Sr3AsP (P3m1, trigonal) | PBEsol+D3 (remark: doubtful: it includes the strain energy of another functional's geometry) | E_mix (ref. Sr3P2 and Sr3As2, both P-3m1): 3.234 meV atom⁻¹